Calculated properties

Calculations on barium indium oxide (Ba<sub>2</sub>In<sub>2</sub>O<sub>5</sub>) in Ima2 (biaxially strained by +1% in the (001) plane, cell otherwise fixed) with r²SCAN yield an average electron effective mass of 0.26 m₀.
Calculations on TaCo<sub>2</sub> in Fd-3m (ε<sub>biax</sub> = +0.75% in the (001) plane) with r²SCAN yield a DOS within ~0.2 eV of E<sub>F</sub> of 0.788 states/eV per atom, an electron spin polarization in an energy window around E<sub>F</sub> of 23.42 % and a maximum local spin moment of 1.514 μB.